Calculated properties

Task: estimate the GGA-PBEsol result for 1L-SnTe in the SnS-type phase (optimized from a polar starting geometry) (remark: not checked against measurements; it has no polar well).
Answer: lattice period along the armchair axis 4.473 Å, in-plane lattice constant along zigzag 4.473 Å, out-of-plane distance Δz between the two surface atomic planes 3.15 Å and cation off-centering along the armchair direction 0.000 Å